HSE06 run on rhombohedral LaAlO₃, Sr–H defect pair (Sr_La–Hᵢ) finished: metastable charge-state transition level (-/2-) referenced to the VBM = 3.37 eV, metastable charge-state transition level (-/2-) under the CBM = 2.09 eV
HSE06 run on beta-Si₃N₄ (space group P6₃/m, No. 176), C–O defect pair (CN–ON) (remark: C_N–O_N(-1) is lower with its parts further apart) finished: metastable charge-state transition level (0/-) referenced to the VBM = 4.87 eV, metastable charge-state transition level (0/-) under the CBM = 0.90 eV
r2SCAN run on theta-Al₂O₃, oxygen divacancy (VO–VO) (remark: v_O–v_O(+4) is lower with its parts further apart; v_O–v_O(+4) may not be converged; v_O–v_O(+3) is lower with its parts further apart) finished: metastable charge-state transition level (4+/3+) referenced to the VBM = 1.91 eV
HSE06 run on β-Ga₂O₃, Hf–vacancy defect pair (HfGa–VO) (remark: Hf_Ga–v_O(+2) is lower with its parts further apart) finished: metastable charge-state transition level (2+/+) referenced to the VBM = 1.85 eV, metastable charge-state transition level (2+/+) under the CBM = 2.35 eV